Task: estimate the HSE06 on r2SCAN+rVV10 geometries result for an isolated slab with 3 metal-atom layers built from bulk ferroelectric Pca21 Hf0.5Zr0.5O2 in the (001) orientation (polar axis: c, ordering: alternate Hf and Zr planes, adsorbates: none) (remark: not checked against measurements; it may have no barrier to the lower form; only metastable; the k-mesh can miss a band edge).
Answer: electron affinity from the bulk CBM at the positive polar surface 1.24 eV and E_vac − E_CBM(bulk) at the negative polar face 3.82 eV